Calculated properties

With DFT-HSE06, we obtain for Ba3AsPO2Se6 (P3m1) a calculated band gap Eg of 1.7 eV.

Calculations on the (11-20) surface plane of TaNbC2 (tantalum niobium carbide) (R3m) (7.7-Å-thick slab) with N12 yield an electronic density of states near the Fermi level (within about 0.2 eV) of 0.473 states/eV per atom.

With DFT-PBEsol, we obtain for a Ge-for-As substitution (next to 2 Al and 2 In) in In4AlPAs4 (I-4m2) (on 1 of 12 sublattice sites) (remark: doubtful: it relaxed to a cell whose proportions differ from the given one's by over 8%) a calculated highest occupied to lowest unoccupied eigenvalue gap of 0.000 eV.

With r²SCAN+SOC, we obtain for the Sc-Ir-Ag compound Sc4Ir3Ag (R-3m) an electronic density of states near the Fermi level (within about 0.2 eV) of 0.506 states/eV per atom.

With DFT-PBEsol, we obtain for the (100) surface plane of Mg2Cd3Te5 (magnesium cadmium telluride) (C2) (15.3-Å-thick slab) a conduction band minimum below the vacuum level of 4.2 eV.

Calculations on a neutral S vacancy defect (next to 3 Al and 1 Zn) in ZnAl5S8 (zinc aluminum sulfide) (I-4m2) (supercell size: 28 atoms, reference: pure elements) with DFT-HSE06 (remark: doubtful: it includes the strain energy of another functional's geometry) yield an E_f of 3.4 eV.

Calculations on PbSn4SeTe4 (100) (I4/mmm) (8.8-Å-thick slab) with rev-vdW-DF2 yield a valence band maximum below the vacuum level of 4.6 eV.

Calculations on Mn substituting for Ga (next to 3 N and 1 P) in Ga3N2P (R3) (1 in 24) with DD-r²SCANH yield a calculated widest band gap in the vicinity of the Fermi level of 0.802 eV, a calculated highest occupied to lowest unoccupied eigenvalue gap of 0.802 eV, a total spin magnetic moment of the cell of 4 μ_B and a maximum local spin moment of 3.921 μ_B.

Calculations on a sheet of Bi2In2Sb2Te9 (Cm) (1 ML) with MS1 (remark: doubtful: it includes the strain energy of another functional's geometry) yield a formation energy per atom of -0.2 eV atom⁻¹.

Calculations on a Ge-for-Mg substitution (site 1 of 2) in magnesium orthovanadate (Mg3V2O8) (Cmce) (on 1 of 6 sublattice sites) with DFT-HSE06 yield a calculated widest band gap in the vicinity of the Fermi level of 2.377 eV and a calculated highest occupied to lowest unoccupied eigenvalue gap of 2.217 eV. Experiment gives undoped Mg3V2O8 (Cmce) an optical gap of 3.85 eV (fundamental absorption boundary, optical absorption).

Calculations on ferroelectric orthorhombic hafnium oxide (110) (7.2-Å-thick slab) with HISS yield a valence band maximum below the vacuum level of 7.3 eV.

With r²SCAN+D3(BJ), we obtain for a neutral O interstitial in AgSO4 (P-1) (36-atom cell, from the pure elements) (remark: doubtful: it includes the strain energy of another functional's geometry) an E_f of 1.5 eV.